DFT results

MACE-MPA-0 (machine-learned potential) predicts that vanadium substituting for niobium (site 2 of 2) in IrNb (Pmma, No. 51) (1 in 12) has a substitution energy E_sub of 0.15 eV. PBEsol gives Br(S) (site 1 of 2) in Ga2Ag2S3Te (C2, No. 5) (1 in 12) a substitution energy E_sub of 1.08 eV. PET-OMAD-S (machine-learned potential) predicts that Mo substituting for Pt in PtIn2 (Fm-3m) (1 in 8) has a substitution energy E_sub of 3.74 eV. MACE-MPA-0 (machine-learned potential) gives Fe(Rh) in CuPtRhNb (I-4m2, No. 119) (1 in 8) a substitution energy E_sub of 1.11 eV. HSE06 gives Ru substituting for Y (site 1 of 2) in cubic Y2O3 (Ia-3) (1 in 16) (remark: doubtful: it includes the strain energy of another functional's geometry) a substitution energy E_sub of 7.88 eV. r²SCAN+rVV10 gives Bi substituting for Ti in MgLu2TiO6 (P21/c) (1 in 4) a substitution energy E_sub of 8.96 eV. HSE06 predicts that Hf(Y) in Zn4PdY (F-43m, No. 216) (1 in 4) (remark: doubtful: the cells may differ in a second way, such as a distortion that only some of them made, so their differences needn't come from the stated change) has a substitution energy E_sub of 1.13 eV. PBEsol gives W(Cr) in Al2GaCr (I4/mmm, No. 139) (1 in 8) a substitution energy E_sub of 0.19 eV. r²SCAN+SOC predicts that H substituting for Ge in zinc-blende SiGe (F-43m) (1 in 27) (remark: doubtful: it includes the strain energy of another functional's geometry) has a substitution energy E_sub of 2.94 eV. r²SCAN+rVV10 gives Al(Mn) in VMn2PO7 (Cm, No. 8) (1 in 8) (remark: doubtful: it includes the strain energy of another functional's geometry) a substitution energy E_sub of -2.18 eV. MS-B86bl gives Cu(Au) (site 2 of 3) in Au6Si (P4/mmm, No. 123) (1 in 24) (remark: doubtful: it includes the strain energy of another functional's geometry) a substitution energy E_sub of -0.12 eV. PBEsol gives Cr(Mn) in AlMnNb6 (Pm-3, No. 200) (1 in 4) a substitution energy E_sub of 0.40 eV. PBEsol predicts that Co(Ni) in Ni2Ti3Zr2 (C2/m, No. 12) (1 in 8) has a substitution energy E_sub of -0.06 eV. PET-MAD-S 1.6 (machine-learned potential) gives Pd(Zr) in t-zirconium oxide (1 in 16) a substitution energy E_sub of 11.04 eV. PBEsol predicts that Se(S) (site 1 of 2) in AgAuS4 (P2/c, No. 13) (1 in 16) has a substitution energy E_sub of 0.04 eV. HSE06 gives Se(S) in Ti7As2S2 (Imm2, No. 44) (1 in 6) a substitution energy E_sub of 0.80 eV.